Calculated properties

Pb2Sb2O7 (space group Imma) was studied in LDA (remark: doubtful: it includes the strain energy of another functional's geometry), where its formation energy from the elements equals -1.70 eV/atom.

LaAuSi (space group Pmmm) was studied in PET-MAD-S 1.6 (machine-learned potential), where its formation energy from the elements equals -0.92 eV/atom.

InAl3N2Sb2 (space group R3m) was studied in PET-OMAD-S (machine-learned potential), where its formation energy from the elements equals -0.09 eV/atom.

HfTa2S4Se2 (space group P-3m1) was studied in r²SCAN+rVV10, where its formation energy from the elements equals -1.33 eV/atom.